Compound	Space group	Theory	Remark	Enthalpy of mixing ΔH_mix from the F-43m end members HgTe and HgSe [meV/atom]
ordered HgTe0.5Se0.5	P-4m2	DFT (PBE)	doubtful: it includes the strain energy of another functional's geometry	10.63